According to PBEsol on rescaled r²SCAN geometries, N trapped at a vacancy of Ti in TiAl in P4/mmm (remark: not checked against measurements; run without spin, though r2SCAN would give the crystal moments; a site further from the vacancy may bind it more) has a log10 of the vacancy-to-host-atom ratio at which half of the nitrogen is trapped at 100 °C of 0.2, a log10 of the vacancy-to-host-atom ratio at which half of the nitrogen is trapped at 400 °C of -0.3 and a log10 of the vacancy-to-host-atom ratio at which half of the nitrogen is trapped at 800 °C of -0.6.
According to RPBE-D3//r²SCAN+rVV10, BCl<sub>3</sub> on clean β-Si<sub>3</sub>N<sub>4</sub>(0001) (molecular adsorbate, areal density 0.67 nm⁻²) (remark: not checked against measurements; the surface is metastable, as it has a lower form; at best metastable, as a reacted form is lower in r2SCAN+rVV10) has an electronic adsorption energy ΔE<sub>ads</sub>, exothermic negative of -1.42 eV.
At the RPBE//r²SCAN+rVV10 level, the reaction Mo(MeCp)(CO)2(NO) → Mo(MeCp)(CO)(NO)* + CO* (Mo(MeCp)(CO)2(NO) = dicarbonyl(methylcyclopentadienyl)(nitrosyl)molybdenum) on clean (110) surface of tungsten (slab cell with a surface area of 1.13 nm²) (remark: r2SCAN+rVV10 missed its lab check on barriers; the adsorbed molecule has a nearly broken bond) shows an E<sub>TS</sub> − E<sub>IS</sub>, with the adsorbed state as initial state (IS) of 0.39 eV.
According to r2SCAN meta-GGA, an O atom (bonded to 3 Ga; 2.52 Å from the defect) at an O vacancy holding one H (charge +1; as H on metal; the missing O was bonded to 2 Ga and 1 Zn; nearest metals Ga at 1.8 Å, Ga at 2.0 Å, Zn at 2.7 Å, Zn at 2.9 Å and Zn at 3.2 Å) in melt-quenched amorphous InGaZnO<sub>4</sub> (quench rate 3 K/ps) (remark: such values missed their lab check; a learned potential made the glass) has a ¹⁷O QCC (C_Q) of 4.94 MHz and an electric-field-gradient (EFG) asymmetry η of 0.47.